Calculations on Ruddlesden-Popper-type Sr$_{2}$TiO$_{4}$ (biaxially strained (001) film, ε = 0%, space group I4/mmm) with r2SCAN+rVV10 (remark: not checked against measurements) yield an effective CN of Ti atoms of 6, a maximum titanium offset with respect to its site in the ideal structure of 0.00 Å and a maximum oxygen offset with respect to its site in the ideal structure of 0.04 Å.

Calculations on HfO$_{2}$ in the antipolar Pbca structure with a cation-site Ti doping level of 9.38% (zero external stress, random alloy modelled by one Hf$_{29}$Ti$_{3}$O$_{64}$ SQS) with r2SCAN+rVV10 yield an average effective coordination number of Ti of 6.5, an average length of bonds to Ti of 2.043 Å, an average effective coordination number of Hf of 6.9, an average length of bonds to Hf of 2.130 Å, an average effective coordination number of O of 3.4 and an average length of bonds to O of 2.118 Å.

With r2SCAN+rVV10, we obtain for polar orthorhombic (Pca21) Hf$_{0.5}$Zr$_{0.5}$O$_{2}$ with Ti on 3.12% of the cation sites (zero external stress, random alloy modelled by one Zr$_{16}$Hf$_{15}$TiO$_{64}$ SQS) an average effective coordination number of Ti of 5.9, an average length of bonds to Ti of 2.019 Å, an average effective coordination number of Hf of 6.8, an average length of bonds to Hf of 2.132 Å, an average effective coordination number of Zr of 6.8 and an average length of bonds to Zr of 2.144 Å.

Calculations on (Ga, F) co-substituted perovskite CaTiO$_{3}$ (1 Ga on Ti sites and 1 F on O sites per 8 formula units) (lowest-energy configuration found, zero stress, space group P1) with r2SCAN+rVV10 (remark: not checked against measurements) yield an effective CN of Ti atoms of 5.9, a maximum titanium offset with respect to its site in the ideal structure of 0.17 Å, a mean Ga–X distance (X = bonded atom) of 1.963 Å, a shortest Ga–ligand distance of 1.926 Å, an effective CN of Ga atoms of 5.9 and a maximum gallium offset with respect to its site in the ideal structure of 0.08 Å.

Calculations on t-phase ZrO$_{2}$ (space group P42/nmc) with 6.25 cation% Ti (in-plane lattice fixed to the polar phase's (111) plane at +3% biaxial strain, most stable orientation of this phase, one Zr$_{30}$Ti$_{2}$O$_{64}$ special quasirandom structure) with r2SCAN+rVV10 (remark: the tetragonal cell is distorted, and is tetragonal only on average) yield an average effective coordination number of Ti of 5.0, an average length of bonds to Ti of 1.936 Å, an average effective coordination number of Zr of 6.2, an average length of bonds to Zr of 2.137 Å, an average effective coordination number of O of 3.1 and an average length of bonds to O of 2.121 Å.

With r2SCAN+rVV10, we obtain for the perovskite modification of SrTiO$_{3}$ ((001) film at +1% biaxial strain, space group Ima2) (remark: not checked against measurements) an effective CN of Ti atoms of 5.8, a maximum titanium offset with respect to its site in the ideal structure of 0.12 Å and a maximum oxygen offset with respect to its site in the ideal structure of 0.15 Å.

Calculations on SrTiO$_{3}$ perovskite containing 1 strontium vacancy and 1 oxygen vacancy per 8 formula units (stress-free Cm structure, most stable atomic arrangement found) with r2SCAN+rVV10 (remark: not checked against measurements) yield an effective CN of Ti atoms of 5.5, a maximum titanium offset with respect to its site in the ideal structure of 0.15 Å and a maximum oxygen offset with respect to its site in the ideal structure of 0.27 Å.

With r2SCAN+rVV10, we obtain for anatase TiO$_{2}$ with 4 Ti replaced by Ge in a supercell of 8 formula units (single SQS, zero stress, space group P2221) (remark: not checked against measurements) an effective CN of Ti atoms of 6, a maximum titanium offset with respect to its site in the ideal structure of 0.03 Å and a maximum oxygen offset with respect to its site in the ideal structure of 0.11 Å.

With r2SCAN+rVV10, we obtain for t-phase Hf$_{0.5}$Zr$_{0.5}$O$_{2}$ (space group P42/nmc) with 9.38 cation% Ti (zero external stress, random alloy modelled by one Zr$_{15}$Hf$_{14}$Ti$_{3}$O$_{64}$ SQS) an average effective coordination number of Ti of 4.5, an average length of bonds to Ti of 1.901 Å, an average effective coordination number of Hf of 6.3, an average length of bonds to Hf of 2.119 Å, an average effective coordination number of Zr of 6.6 and an average length of bonds to Zr of 2.146 Å.

With r2SCAN+rVV10, we obtain for (Sc, F) co-substituted perovskite CaTiO$_{3}$ (1 Sc on Ti sites and 1 F on O sites per 8 formula units) (lowest-energy configuration found, zero stress, space group P1) (remark: not checked against measurements) an effective CN of Ti atoms of 5.8, a maximum titanium offset with respect to its site in the ideal structure of 0.17 Å, a mean Sc–X distance (X = bonded atom) of 2.047 Å, a shortest Sc–ligand distance of 2.014 Å, an effective CN of Sc atoms of 6 and a maximum scandium offset with respect to its site in the ideal structure of 0.05 Å.

With r2SCAN+rVV10, we obtain for rutile TiO2 with 2 Al for Ti and 1 O vacancy in 8 formula units (lowest arrangement found, (110) film at -2% biaxial strain, space group Cm) (remark: not checked against measurements) an effective CN of Ti atoms of 5.3, a maximum titanium offset with respect to its site in the ideal structure of 0.47 Å and a maximum oxygen offset with respect to its site in the ideal structure of 0.27 Å.

With r2SCAN+rVV10, we obtain for polar orthorhombic (Pca21) ZrO$_{2}$ with Ti on 25% of the cation sites (zero external stress, random alloy modelled by one Zr$_{24}$Ti$_{8}$O$_{64}$ SQS) an average effective coordination number of Ti of 5.3, an average length of bonds to Ti of 1.963 Å, an average effective coordination number of Zr of 6.3, an average length of bonds to Zr of 2.123 Å, an average effective coordination number of O of 3.0 and an average length of bonds to O of 2.076 Å.

Calculations on Ruddlesden-Popper-type Sr$_{3}$Ti$_{2}$O$_{7}$ ((001) film at +3% biaxial strain, space group Cmc21) with r2SCAN+rVV10 (remark: not checked against measurements) yield an effective CN of Ti atoms of 5.5, a maximum titanium offset with respect to its site in the ideal structure of 0.16 Å and a maximum oxygen offset with respect to its site in the ideal structure of 0.10 Å.

Calculations on polar orthorhombic (space group No. 29) Hf$_{0.5}$Zr$_{0.5}$O$_{2}$ co-substituted with Al (12.5% of cation sites) and Ti (6.25% of cation sites) plus compensating O-site vacancies (3.12% of O sites) (zero external stress, random alloy modelled by one Hf$_{13}$Zr$_{13}$Al$_{4}$Ti$_{2}$O$_{62}$ SQS) with r2SCAN+rVV10 (remark: a more distorted form of the stress-free polar phase is lower) yield an average effective coordination number of Ti of 4.8, an average length of bonds to Ti of 1.940 Å, an average effective coordination number of O of 3.0 and an average length of bonds to O of 2.064 Å.

Calculations on rutile TiO$_{2}$ with 2 Al_Ti and 1 V_O per 8-f.u. cell (lowest arrangement found, (110) film strained 50% of the way to the lattice of IrO2, space group Cm) with r2SCAN+rVV10 (remark: not checked against measurements) yield an effective CN of Ti atoms of 5.3, a maximum titanium offset with respect to its site in the ideal structure of 0.43 Å and a maximum oxygen offset with respect to its site in the ideal structure of 0.29 Å.

Calculations on t-phase HfO$_{2}$ (space group P42/nmc) with 6.25 cation% Ti (in-plane lattice fixed to the polar phase's (001) plane at -3% biaxial strain, most stable orientation of this phase, one Hf$_{30}$Ti$_{2}$O$_{64}$ special quasirandom structure) with r2SCAN+rVV10 (remark: the tetragonal cell is distorted, and is tetragonal only on average) yield an average effective coordination number of Ti of 4.8, an average length of bonds to Ti of 1.896 Å, an average effective coordination number of Hf of 6.4, an average length of bonds to Hf of 2.102 Å, an average effective coordination number of O of 3.1 and an average length of bonds to O of 2.088 Å.

Calculations on anatase TiO$_{2}$ with 3 Ti replaced by Ge in a supercell of 8 formula units (single SQS, zero stress, space group P2) with r2SCAN+rVV10 (remark: not checked against measurements) yield an effective CN of Ti atoms of 6, a maximum titanium offset with respect to its site in the ideal structure of 0.04 Å and a maximum oxygen offset with respect to its site in the ideal structure of 0.09 Å.

With r2SCAN+rVV10, we obtain for (Al + F)-doped rutile TiO$_{2}$ (8-f.u. cell, 1 Ti replaced with Al, 1 O replaced with F) (lowest-energy config. found, fully strained (101) epi film on MoO$_{2}$, SG P1) (remark: not checked against measurements; for one orientation of the dopants) an effective CN of Ti atoms of 5.3, a maximum titanium offset with respect to its site in the ideal structure of 0.31 Å, a maximum oxygen offset with respect to its site in the ideal structure of 0.11 Å and a maximum fluorine offset with respect to its site in the ideal structure of 0.15 Å.

Calculations on a perovskite CaTiO$_{3}$ supercell of 8 formula units with 1 Ti vacancy and 2 O vacancies (lowest-energy configuration found, zero stress, space group P1) with r2SCAN+rVV10 (remark: not checked against measurements) yield an effective CN of Ti atoms of 5.5, a maximum titanium offset with respect to its site in the ideal structure of 0.29 Å and a maximum oxygen offset with respect to its site in the ideal structure of 0.65 Å.

With r2SCAN+rVV10, we obtain for polar orthorhombic (Pca21) Hf$_{0.5}$Zr$_{0.5}$O$_{2}$ with Ti on 6.25% of the cation sites (in-plane lattice fixed to the polar phase's (001) plane at +2% biaxial strain, most stable orientation of this phase, one Hf$_{15}$Zr$_{15}$Ti$_{2}$O$_{64}$ special quasirandom structure) an average effective coordination number of Ti of 5.4, an average length of bonds to Ti of 1.983 Å, an average effective coordination number of Hf of 6.5, an average length of bonds to Hf of 2.132 Å, an average effective coordination number of Zr of 6.6 and an average length of bonds to Zr of 2.148 Å.

With r2SCAN+rVV10, we obtain for rutile TiO$_{2}$ with 2 Al_Ti and 1 V_O per 16-f.u. cell (lowest arrangement found, (001) film clamped to the lattice of RuO2, space group Fmm2) (remark: not checked against measurements; the rutile cell can't hold a distortion that may lower it) an effective CN of Ti atoms of 5.6, a maximum titanium offset with respect to its site in the ideal structure of 0.41 Å and a maximum oxygen offset with respect to its site in the ideal structure of 0.21 Å.

Calculations on Ti-substituted ZrO$_{2}$ (monoclinic, P21/c) with a Ti cation fraction of 12.5% (in-plane lattice fixed to the polar phase's (001) plane at -2% biaxial strain, most stable orientation of this phase, one Zr$_{28}$Ti$_{4}$O$_{64}$ special quasirandom structure) with r2SCAN+rVV10 yield an average effective coordination number of Ti of 6.0, an average length of bonds to Ti of 2.005 Å, an average effective coordination number of Zr of 6.7, an average length of bonds to Zr of 2.121 Å, an average effective coordination number of O of 3.3 and an average length of bonds to O of 2.104 Å.

Calculations on rutile TiO$_{2}$ with 1 Al_Ti and 1 H_i per 8-f.u. cell (lowest-energy configuration found, (110) film under +2% biaxial strain, space group P1) with r2SCAN+rVV10 (remark: not checked against measurements) yield an effective CN of Ti atoms of 5.5, a maximum titanium offset with respect to its site in the ideal structure of 0.24 Å, a maximum oxygen offset with respect to its site in the ideal structure of 0.23 Å, a mean H–X distance (X = bonded atom) of 0.980 Å, a shortest H–ligand distance of 0.980 Å and an effective CN of H atoms of 1.

Calculations on anatase TiO$_{2}$:Bi (2 Bi replacing Ti, 1 O vacancy, 8-formula-unit cell) (most stable configuration found, cell and ions fully relaxed, P$\bar{1}$ symmetry) with r2SCAN+rVV10 (remark: not checked against measurements; the anatase cell is probably only metastable) yield an effective CN of Ti atoms of 5.4, a maximum titanium offset with respect to its site in the ideal structure of 0.37 Å and a maximum oxygen offset with respect to its site in the ideal structure of 1.24 Å.